Simulation summary

- HfZrO<sub>4</sub> (HZO) in Pc, F–F defect pair (F<sub>O</sub>–F<sub>O</sub>), polar orthorhombic phase, Hf and Zr in alternate (001) planes, charge -1, spin 1/2, on the O site with 1 Hf and 2 Zr at a mean 2.11 Å and the O site with 1 Hf and 2 Zr at a mean 2.11 Å, about C1 symmetry, nucleus: Zr with 6 O at 2.09 to 2.55 Å and 1 F at 2.14 Å, 3.31 Å from the atom with the most spin: r²SCAN on HSE06 geometries (remark: hardly checked against measurements for such a metal; this charge is never the stable one; much of the isotropic part may be the PAW potential's error; the isotropic part is numerically unsure by about 3 MHz; the orbital term is left out, and may be large; the isotropic part lacks core polarization; in a test radical the isotropic part was over 25% off the all-electron value) ⁹¹Zr Fermi contact term A<sub>iso</sub> -30.0 MHz
- monoclinic zirconia, N–C defect pair (N<sub>O</sub>–C<sub>O</sub>), charge 0, spin 1/2, on the O site with 4 Zr at a mean 2.21 Å and the O site with 3 Zr at a mean 2.09 Å, about C1 symmetry, nucleus: Zr with 6 O at 2.07 to 2.31 Å and 1 C at 2.41 Å, 3.69 Å from the atom with the most spin: DD-PBE0 on HSE06 geometries (remark: this charge is never the stable one; the isotropic part is numerically unsure by about 3 MHz; the isotropic part lacks core polarization) ⁹¹Zr Fermi contact term A<sub>iso</sub> -6.73 MHz